First-principles data

When calcium titanium sulfide (space group Pm-3m) is calculated with DFT-HSE06 (remark: doubtful: it includes the strain energy of another functional's geometry), the formation energy from the elements is -1.5 eV per atom.
We ran DFT (LDA) on Pd4CdO8 (space group R-3m) and found that its calculated VBM–CBM gap is 0.0 eV.
We ran DFT (LDA) on Mn2PbAl (space group P4/mmm) (on the lattice of Mn2GaAl) and found that its net magnetic moment μ is 0.7 μB per atom.
We ran DFT-r2SCAN on InGa2NAs2 (space group Imm2) and found that its electronic density of states near the Fermi level (within about 0.2 eV) is 0.045 states/eV per atom.
When Sr3Sc2O7 (space group I4/mmm) is calculated with DFT-PBEsol, the formation energy from the elements is -2.9 eV per atom.
We ran MACE-MPA-0 (machine-learned potential) on Ni4Cu3In3 (space group P2/m) (remark: without LO-TO splitting) and found that its ω_max(Γ) is 240 cm⁻¹.
When SrPd2SnP (space group I4mm) is calculated with TPSS, the electronic density of states near the Fermi level (within about 0.2 eV) is 0.447 states/eV per atom.
When Al2TeO6 (space group P-31m) (+3% biaxial strain parallel to (11-20)) is calculated with DFT (LDA) (remark: doubtful), the orientationally averaged effective hole mass (harmonic average) is 0.850 m0.